Within r2SCAN+rVV10, a shorted capacitor of polar (Pca21) Hf0.5Zr0.5O2 (001) between O-ended IrO2(100) electrodes (8 cation planes thick, ordered alloy, rutile IrO2 strained to fit the film, abrupt single-domain model, polarization counted from cubic fluorite, with 1 O added for each outermost cation at its top interface, polarized away from the top interface, at the interface that the polarization points toward) (remark: not checked against measurements; the film became distorted at an interface; the film reconstructed here) is found to have an interfacial Zr–O contact density (Zr in the film, O in the electrode) of 6.3 per nm², a minimum Zr(film)–O(electrode) interatomic distance d_min of 2.07 angstrom, a mean contact distance between the film's zirconium and the electrode's oxygen atoms of 2.27 angstrom, an interfacial Hf–Ir contact density (Hf in the film, Ir in the electrode) of 6.3 per nm², a minimum Hf(film)–Ir(electrode) interatomic distance d_min of 2.68 angstrom and a mean contact distance between the film's hafnium and the electrode's iridium atoms of 3.24 angstrom.